Crystal  Space group  System  Method  E_surf [J/m2]
Mo5Nb  Cmmm, orthorhombic  (100) surface  r2SCAN+rVV10  3.28
fergusonite NbLaO4  -  (24-1) surface  r2SCAN+rVV10  1.22
paraelectric Sn2P2S6  -  (011) surface  r2SCAN+rVV10  0.23
CsBrF6  R-3, rhombohedral  (01-12) surface  r2SCAN+rVV10  0.21